| compound | space group | case | functional | remark | formation energy per atom [eV per atom] | experimental value |
|---|---|---|---|---|---|---|
| TiMoSe4 | P-6m2 | - | LDA | doubtful: it includes the strain energy of another functional's geometry | -0.85 | - |
| HfZrGeSiO8 | I-4 | 1 + 1 superlattice | r²SCAN | - | -3.15 | - |
| NbMoSe4 | Cm | - | optB88-vdW | - | -0.75 | - |
| Ca2SrMgSi2 | Pmc21 | 1 + 1 superlattice | PET-OMat-S+D3(BJ) (machine-learned potential) | - | -0.41 | - |
| ordered Hf0.25Zr0.25Ti0.5Ge | P2/m | superlattice period 2 + 2 | TPSS | doubtful: it includes the strain energy of another functional's geometry | -0.56 | - |
| AuCuPd | P2/m | superlattice period 1 + 1 | PET-OMat-S (machine-learned potential) | - | -0.08 | - |
| In2AlSb3 | P3m1 | - | PET-OMat-S (machine-learned potential) | - | -0.11 | - |
| CoNiAg2Cu4 | P4/nmm | 2 + 2 superlattice | PBEsol | - | 0.22 | - |
| ordered W0.5Mo0.5SeS | P3m1 | superlattice period 2 + 2 | PBE | doubtful: it includes the strain energy of another functional's geometry | -0.71 | - |
| ordered YTa0.5Nb0.5O4 | P-4m2 | superlattice period 2 + 2 | PBEsol | - | -3.20 | - |
| GeSb2Te4 | - | 2D slab | TPSS | doubtful: it includes the strain energy of another functional's geometry | -0.11 | - |
| Ga2TeSe | - | sheet | r2SCAN+rVV10 | doubtful: it includes the strain energy of another functional's geometry | -0.46 | - |
| TaNbCN | P3m1 | 4 + 4 superlattice | SevenNet-0 (machine-learned potential) | - | -0.76 | - |
| FeZnSb2 | P-3m1 | - | PET-OMat-S (machine-learned potential) | - | 0.02 | - |
| FeWSi2 | Amm2 | - | PBE | doubtful: it includes the strain energy of another functional's geometry | 0.00 | - |
| In2O3 | P-3m1 | - | MACE-MPA-0 (machine-learned potential) | - | -1.58 | In2O3 (Ia-3): formation enthalpy = -930.9 kJ/mol, or -1.93 eV/atom (298 K) |
| La2Y2SbBi3 | Pmm2 | superlattice period 2 + 2 | PET-OMAD-S+D3(BJ) (machine-learned potential) | - | -0.96 | - |
| romarchite (SnO) | - | - | PBE+D3(BJ) | - | -1.37 | formation enthalpy = -69.1 kcal/mol, or -1.5 eV/atom (298 K) |
| ordered Hf0.5Zr0.5V2 | Pmma | superlattice period 2 + 2 | PET-OMat-S (machine-learned potential) | - | 0.03 | - |
| SnGeSTe | P4mm | - | r²SCAN | doubtful: it includes the strain energy of another functional's geometry | -0.19 | - |
| rock-salt ZrN | Fm-3m | - | PBEsol | - | -1.97 | formation enthalpy = -87 kcal/mol, or -1.89 eV/atom (298 K) |
| NbVW2Ge4Si4 | Pmma | superlattice period 2 + 2 | PBEsol | doubtful: it includes the strain energy of another functional's geometry | -0.31 | - |
| ordered Ta0.5Nb0.5As0.5P0.5 | Imm2 | - | PBEsol | - | -0.86 | - |
| ordered Sn0.5Ge0.5SSe | P3m1 | superlattice period 2 + 2 | PBE+D3(BJ) | - | -0.32 | - |
| TaTiNb2C2 | P3m1 | superlattice period 1 + 1 | PET-OMat-S (machine-learned potential) | - | -0.57 | - |
| ordered Zn0.5Cd0.5Se0.5Te0.5 | P3m1 | superlattice period 1 + 1 | r²SCAN | doubtful: it includes the strain energy of another functional's geometry | -0.66 | - |
| Ag2InSn | P2/c | 4 + 4 superlattice | PBEsol | - | 0.01 | - |
| TiMoN2 | P-6m2 | - | LDA | - | -1.39 | - |
| ordered Sr0.5Ca0.5CoO2 | P4/mmm | superlattice period 1 + 1 | BLYP | - | -2.06 | - |
| Ni4SbPAs2 | Pmm2 | 1 + 1 superlattice | PBEsol | - | -0.33 | - |
| ordered Sn0.25Ge0.25Si0.5O2 | Pm | superlattice period 2 + 2 | PBEsol | - | -2.15 | - |
| LaLuO3 | P3m1 | - | WC | doubtful: it includes the strain energy of another functional's geometry | -3.53 | - |